DFT results

ordered IrGa0.75Al0.25 [P4/mmm], neutral Al-on-Ga antisite defect (Al_Ga) (site 2 of 2), 32-site supercell / DFT (PBEsol) / DOS near EF (about ±0.4 eV) 0.308 states/eV per atom
rhombohedral barium bismuth oxide, Se at the O position (Se_O), 1 of 18 replaced / DFT (PBEsol) (remark: doubtful: the average over energy may be far from the value at the Fermi level itself, and can even change the other way) / DOS near EF (about ±0.4 eV) 0.092 states/eV per atom
MnCo2Ni12 [C2/m] / BLYP / DOS near EF (about ±0.4 eV) 1.377 states/eV per atom / electron spin polarization in an energy window around EF -53.39 % / largest on-site spin moment 2.809 μB
MgYCu [C2/m], Sn at the Mg position (Sn_Mg), 1 of 12 replaced / AM05 / DOS near EF (about ±0.4 eV) 0.755 states/eV per atom
Zr2CuTe4 [I41/amd], Ni substituting for Cu, 1 in 4 / HSE06 hybrid DFT / DOS near EF (about ±0.4 eV) 0.382 states/eV per atom
copper(II) oxide (CuO) [P42/mmc], Cr at the Cu position (Cr_Cu), 1 of 16 replaced / BEEF-vdW / DOS near EF (about ±0.4 eV) 0.541 states/eV per atom / electron spin polarization in an energy window around EF 2.55 % / total spin moment ms of the cell 2.918 μB / largest on-site spin moment 3.096 μB
TiTaNbMo6 [Fmm2], Hf substituting for Nb, 1 in 4 / r2SCAN+SOC / DOS near EF (about ±0.4 eV) 0.709 states/eV per atom
Cr7Co [P4/mmm], mid pair / r2SCAN meta-GGA (remark: doubtful) / DOS near EF (about ±0.4 eV) 0.518 states/eV per atom / electron spin polarization in an energy window around EF 75.32 % / total spin moment ms of the cell 6.432 μB / largest on-site spin moment 2.610 μB